We ran DFT-r2SCAN on PtYSi2 [Cmcm, No. 63] and found that its nearest neighbours (Pt–Si) is 2.38 Å and its nearest neighbours (Y–Si) is 3.09 Å.

When Nb2BaRb2O7 [C2/m, No. 12] is calculated with DFT-r2SCAN, the nearest neighbours (Nb–O) is 1.84 Å, the nearest neighbours (Ba–O) is 2.84 Å and the nearest neighbours (Rb–O) is 2.85 Å.

We ran r2SCAN+rVV10 on HfP2S7 [Fddd, No. 70] and found that its hole mass (along c) is 1.6 m_e, its hole mass (along a) is 2.4 m_e and its hole mass (along b) is 3.2 m_e.

When IrSrLiF6 [P312, No. 149] is calculated with DFT-r2SCAN, the mean electron mass is 7.30 electron masses.

When Li8Bi2PdO10 [C2/m] is calculated with DFT-r2SCAN, the field gradient Vzz (Bi) is 26.2 ×10²¹ V/m², the field gradient's asymmetry (Bi) is 0.09, the quadrupole coupling size (Bi) is 267 MHz and the highest NQR line (Bi) is 44.5 MHz.

When CrCe2N3 [Immm, No. 71] is calculated with DFT-r2SCAN, the elastic constant (C44) is 131 GPa, the elastic constant (C55) is 96.7 GPa and the elastic constant (C66) is 78.9 GPa.

When RbNbBr3Cl3 [R3m] is calculated with r2SCAN+rVV10 shifted to the HSE06 gap, the refractive index at 589 nm (across c) is 2.31 and the refractive index at 589 nm (along c) is 2.24.

When C8H8CuN14O4 [P2_1/c, No. 14] is calculated with r2SCAN+rVV10, the nearest neighbours (O–H) is 1.02 Å, the nearest neighbours (N–H) is 1.05 Å, the nearest neighbours (C–H) is 1.08 Å, the nearest neighbours (C–O) is 1.22 Å, the nearest neighbours (N–N) is 1.31 Å and the nearest neighbours (C–N) is 1.32 Å.

We ran DFT-r2SCAN on Pm2GaSbO7 [Imma] and found that its electron mass (along a) is 0.35 m_e, its electron mass (along c) is 0.38 m_e and its electron mass (along b) is 0.39 m_e.

We ran DFT-r2SCAN on YAl5 [P6322] and found that its colour CIELAB (L*) is 89, its colour CIELAB (a*) is 0.00, its colour CIELAB (b*) is 0.00 and its colour CIELAB (C*) is 1.

We ran DFT-r2SCAN on Pd3Fe [Imm2, No. 44] and found that its field gradient Vzz (Fe) is 2.78 ×10²¹ V/m² and its field gradient's asymmetry (Fe) is 0.12.

When Pd2Se3 [Cmcm] is calculated with r2SCAN+rVV10, the bulk over shear modulus is 2.22, the longitudinal sound speed is 2.90 km/s, the transverse sound speed is 1.54 km/s, the mean sound speed is 1.72 km/s, the Debye temperature is 181 K and the minimum lattice thermal conductivity is 0.41 W/(m K).